[GGA-PBEsol] HfO2 with the tetragonal P42/nmc structure, -1% biaxial strain relative to the polar phase's (001) plane, lowest-energy orientation for this phase (remark: the same calculation in r2SCAN+rVV10 missed its lab check): ΔE relative to the polar Pca2_1 film = 76.3 meV per formula unit
[HSE06 on r2SCAN+rVV10 geometries] Hf0.5Zr0.5O2 (polar orthorhombic Pca2₁) doped with Gd on 6.25% of the cation sublattice and charge-balanced by vacancies on 1.56% of O sites, epitaxially strained to the (001) plane of the polar phase at -3% biaxial strain, in its own lowest-energy orientation, single Hf15Zr15Gd2O63 SQS (remark: not checked against measurements): ΔE relative to the polar Pca2_1 film = -63.8 meV per formula unit
[r²SCAN] Ti-doped monoclinic ZrO2 (P21/c) with 6.25% of cation sites substituted, epitaxially strained to the (111) plane of the polar phase at 0% biaxial strain, in its own lowest-energy orientation, single Zr30Ti2O64 SQS (remark: not checked against measurements; the monoclinic phase is strongly distorted): ΔE relative to the polar Pca2_1 film = 10.8 meV per formula unit
[r²SCAN] polar orthorhombic (Pca21) Hf0.5Zr0.5O2, clamped to the polar phase's (111) plane at -2% biaxial strain, in its own lowest orientation, one quasi-random Hf16Zr16O64 cell (remark: not checked against measurements): ΔE relative to the polar Pca2_1 film = -0.4 meV per formula unit
[r2SCAN+rVV10] monoclinic (P21/c) Hf0.5Zr0.5O2 with Ga on 6.25% of the cation sites and compensating vacancies on 1.56% of the O sites, clamped to the polar phase's (001) plane at -3% biaxial strain, in its own lowest orientation, one quasi-random Hf15Zr15Ga2O63 cell (remark: not checked against measurements): ΔE relative to the polar Pca2_1 film = -31.1 meV per formula unit
[r2SCAN+rVV10] polar orthorhombic (Pca21) Hf0.5Zr0.5O2 with Mg on 3.12% of the cation sites and compensating vacancies on 1.56% of the O sites, clamped to the polar phase's (001) plane at +2% biaxial strain, in its own lowest orientation, one quasi-random Zr16Hf15MgO63 cell (remark: not checked against measurements): ΔE relative to the polar Pca2_1 film = -14.5 meV per formula unit
[HSE06 on r2SCAN+rVV10 geometries] monoclinic (P21/c) HfO2 with Si on 6.25% of the cation sites, clamped to the polar phase's (111) plane at -1% biaxial strain, in its own lowest orientation, one quasi-random Hf30Si2O64 cell (remark: not checked against measurements; the monoclinic phase is strongly distorted): ΔE relative to the polar Pca2_1 film = -40.0 meV per formula unit
[r²SCAN] tetragonal (P42/nmc) HfO2 with Ca on 3.12% of the cation sites and compensating vacancies on 1.56% of the O sites, clamped to the polar phase's (111) plane at +2% biaxial strain, in its own lowest orientation, one quasi-random Hf31CaO63 cell (remark: the same calculation in r2SCAN+rVV10 missed its lab check; the tetragonal cell is distorted, and is tetragonal only on average): ΔE relative to the polar Pca2_1 film = 31.4 meV per formula unit
[HSE06 on r2SCAN+rVV10 geometries] Mg-doped monoclinic HfO2 (P21/c) with Mg on 3.12% of cation sites and charge-compensating vacancies on 1.56% of O sites, epitaxially strained to the (001) plane of the polar phase at -3% biaxial strain, in its own lowest-energy orientation, single Hf31MgO63 SQS (remark: not checked against measurements): ΔE relative to the polar Pca2_1 film = -54.5 meV per formula unit
[GGA-PBEsol] monoclinic (P21/c) Hf0.5Zr0.5O2 with Ca on 3.12% of the cation sites and compensating vacancies on 1.56% of the O sites, clamped to the polar phase's (001) plane at +2% biaxial strain, in its own lowest orientation, one quasi-random Zr16Hf15CaO63 cell (remark: not checked against measurements): ΔE relative to the polar Pca2_1 film = -79.6 meV per formula unit
[DFT-LDA] HfO2 (polar orthorhombic Pca2₁) doped with Sr on 3.12% of the cation sublattice and charge-balanced by vacancies on 1.56% of O sites, epitaxially strained to the (001) plane of the polar phase at +1% biaxial strain, in its own lowest-energy orientation, single Hf31SrO63 SQS (remark: not checked against measurements): ΔE relative to the polar Pca2_1 film = -5.6 meV per formula unit
[DFT-LDA] Ba-doped, O-deficient tetragonal HfO2 (P42/nmc) with Ba on 3.12% of cation sites and compensating vacancies on 1.56% of O sites, epitaxially strained to the (111) plane of the polar phase at +3% biaxial strain, in its own lowest-energy orientation, single Hf31BaO63 SQS (remark: the same calculation in r2SCAN+rVV10 missed its lab check; the tetragonal cell is distorted, and is tetragonal only on average): ΔE relative to the polar Pca2_1 film = 10.4 meV per formula unit
[GGA-PBEsol] antipolar Pbca phase of Hf0.5Zr0.5O2 with 6.25% Ti substitution on the cation sublattice, epitaxially strained to the (111) plane of the polar phase at +2% biaxial strain, in its own lowest-energy orientation, single Hf15Zr15Ti2O64 SQS (remark: not checked against measurements): ΔE relative to the polar Pca2_1 film = 5.4 meV per formula unit
[HSE06 on r2SCAN+rVV10 geometries] ZrO2 (polar orthorhombic Pca2₁) doped with Sc on 6.25% of the cation sublattice and charge-balanced by vacancies on 1.56% of O sites, epitaxially strained to the (001) plane of the polar phase at -1% biaxial strain, in its own lowest-energy orientation, single Zr30Sc2O63 SQS (remark: not checked against measurements): ΔE relative to the polar Pca2_1 film = 0.0 meV per formula unit
[GGA-PBEsol] Hf0.5Zr0.5O2 (polar orthorhombic Pca2₁) doped with Sc on 6.25% of the cation sublattice and charge-balanced by vacancies on 1.56% of O sites, epitaxially strained to the (111) plane of the polar phase at +3% biaxial strain, in its own lowest-energy orientation, single Hf15Zr15Sc2O63 SQS (remark: not checked against measurements): ΔE relative to the polar Pca2_1 film = 0.0 meV per formula unit
[DFT-LDA] Ge-doped monoclinic ZrO2 (P21/c) with 6.25% of cation sites substituted, epitaxially strained to the (111) plane of the polar phase at 0% biaxial strain, in its own lowest-energy orientation, single Zr30Ge2O64 SQS (remark: not checked against measurements; the monoclinic phase is strongly distorted): ΔE relative to the polar Pca2_1 film = 29.9 meV per formula unit
[DFT-LDA] polar orthorhombic (Pca21) ZrO2 with Al on 6.25% of the cation sites and compensating vacancies on 1.56% of the O sites, clamped to the polar phase's (001) plane at +2% biaxial strain, in its own lowest orientation, one quasi-random Zr30Al2O63 cell (remark: not checked against measurements; the polar phase is strongly distorted): ΔE relative to the polar Pca2_1 film = -10.0 meV per formula unit
[r2SCAN+rVV10] ZrO2 in the centrosymmetric, antipolar orthorhombic Pbca structure, +2% biaxial strain relative to the polar phase's (111) plane, lowest-energy orientation for this phase (remark: not checked against measurements): ΔE relative to the polar Pca2_1 film = -2.2 meV per formula unit
[r²SCAN] polar orthorhombic (Pca21) ZrO2 with Mg on 3.12% of the cation sites and compensating vacancies on 1.56% of the O sites, clamped to the polar phase's (001) plane at -3% biaxial strain, in its own lowest orientation, one quasi-random Zr31MgO63 cell (remark: not checked against measurements): ΔE relative to the polar Pca2_1 film = -58.1 meV per formula unit
[r2SCAN+rVV10] Sr-doped antipolar orthorhombic Pbca ZrO2 with 3.12% Sr on the cation sites and 1.56% charge-compensating O vacancies on the O sites, epitaxially strained to the (111) plane of the polar phase at -3% biaxial strain, in its own lowest-energy orientation, single Zr31SrO63 SQS (remark: not checked against measurements): ΔE relative to the polar Pca2_1 film = -27.3 meV per formula unit
[HSE06 on r2SCAN+rVV10 geometries] antipolar Pbca phase of Hf0.5Zr0.5O2 with 6.25% Ce substitution on the cation sublattice, epitaxially strained to the (111) plane of the polar phase at +2% biaxial strain, in its own lowest-energy orientation, single Hf15Zr15Ce2O64 SQS (remark: not checked against measurements): ΔE relative to the polar Pca2_1 film = 0.8 meV per formula unit
[DFT-LDA] tetragonal (P42/nmc) ZrO2 with Y on 6.25% of the cation sites and compensating vacancies on 1.56% of the O sites, clamped to the polar phase's (001) plane at +1% biaxial strain, in its own lowest orientation, one quasi-random Zr30Y2O63 cell (remark: the same calculation in r2SCAN+rVV10 missed its lab check): ΔE relative to the polar Pca2_1 film = 8.8 meV per formula unit
[r²SCAN] antipolar orthorhombic (Pbca) Hf0.5Zr0.5O2 with La on 6.25% of the cation sites and compensating vacancies on 1.56% of the O sites, clamped to the polar phase's (111) plane at 0% biaxial strain, in its own lowest orientation, one quasi-random Hf15Zr15La2O63 cell (remark: not checked against measurements): ΔE relative to the polar Pca2_1 film = -6.4 meV per formula unit
[GGA-PBEsol] Y-doped, O-deficient tetragonal Hf0.5Zr0.5O2 (P42/nmc) with Y on 6.25% of cation sites and compensating vacancies on 1.56% of O sites, epitaxially strained to the (001) plane of the polar phase at -1% biaxial strain, in its own lowest-energy orientation, single Hf15Zr15Y2O63 SQS (remark: the same calculation in r2SCAN+rVV10 missed its lab check): ΔE relative to the polar Pca2_1 film = 19.3 meV per formula unit